a-TiO₂ (4.1 OH/nm²), reaction O-[C4H12NSi]* + MoCl5 → O-MoCl4* + [C4H12NSi]Cl* at a full inhibitor layer of bis(dimethylamino)dimethylsilane (bound by SiMe2(NMe2)2 + H* → SiC4H12N* + C2H7N; 2.0 per nm²), 1.46 nm² slab cell, gas phase at 10 Pa by transition-state theory on rev-vdW-DF2//r2SCAN+rVV10 (remark: not checked against measurements; one patch of a glass that a learned potential made; the adsorbed precursor is ionized, so this holds only at about one per cell; the product can fall back, so it assumes a further step that takes 1 s; with estimated vibrations) => log10(net TOF / s⁻¹) at 250 °C, without competing reactions -8.7, log10(net TOF / s⁻¹) at 400 °C, without competing reactions -9.9, log10(net TOF / s⁻¹) at 550 °C, without competing reactions -10.6